Simulation summary

Task: estimate the ωB97M-V//ωB97X-D3(BJ) result for the gas-phase dissociation HMe-amd⁺ → CH3NHC(CH3)NCH2 + H⁺ (parent molecule: N,N'-dimethylacetamidine) (remark: not checked against measurements).
Answer: energy of dissociation at 0 K 9.27 eV

Task: estimate the ωB97M-V//ωB97X-D3(BJ) result for the dissociation of rearranged CFClBr₂⁺ into CFBr₂ and Cl⁺ in the gas phase (remark: not checked against measurements).
Answer: energy of dissociation at 0 K 5.86 eV

Task: estimate the ωB97M-V//ωB97X-D3(BJ) result for CO elimination from gaseous FeI(CO)₂⁺ yielding FeI(CO)⁺ (remark: not checked against measurements).
Answer: energy of dissociation at 0 K 1.03 eV

Q: What does ωB97M-V//ωB97X-D3(BJ) give for the gas-phase dissociation ClO2F⁻ (much stretched) → ClOF + O⁻ (remark: not checked against measurements)?
A: The energy of dissociation at 0 K is 3.85 eV.

Task: estimate the ωB97M-V//ωB97X-D3(BJ) result for the gas-phase dissociation InH(NEtMe)⁺ → In(NEtMe) + H⁺ (remark: not checked against measurements).
Answer: energy of dissociation at 0 K 8.34 eV

Task: estimate the ωB97M-V//ωB97X-D3(BJ) result for the gas-phase dissociation SiF2Br⁺ → SiF2 + Br⁺ (remark: not checked against measurements).
Answer: energy of dissociation at 0 K 5.10 eV

Q: What does ωB97M-V//ωB97X-D3(BJ) give for the gas-phase dissociation SnMe3(SiCl3)⁻ → SnMe3 + SiCl3⁻ (remark: not checked against measurements)?
A: The energy of dissociation at 0 K is 0.56 eV.

Task: estimate the ωB97M-V//ωB97X-D3(BJ) result for gas-phase fragmentation of the HCO⁻ anion to CH⁻ and atomic oxygen (remark: not checked against measurements).
Answer: energy of dissociation at 0 K 7.40 eV

Q: What does ωB97M-V//ωB97X-D3(BJ) give for the gas-phase dissociation MoCl3(OiPr)⁺ → MoCl3⁺ + OiPr (remark: not checked against measurements)?
A: The energy of dissociation at 0 K is 4.46 eV.

Q: What does ωB97M-V//ωB97X-D3(BJ) give for the gas-phase dissociation Si(nPr)Cl2⁺ → Si(nPr)Cl + Cl⁺ (remark: not checked against measurements)?
A: The energy of dissociation at 0 K is 9.40 eV.

Task: estimate the ωB97M-V//ωB97X-D3(BJ) result for the gas-phase dissociation AlH(OH)⁺ → AlH⁺ + OH (remark: not checked against measurements).
Answer: energy of dissociation at 0 K 5.12 eV

Q: What does ωB97M-V//ωB97X-D3(BJ) give for the gas-phase dissociation CF2I⁺ → CF2 + I⁺ (remark: not checked against measurements)?
A: The energy of dissociation at 0 K is 2.93 eV.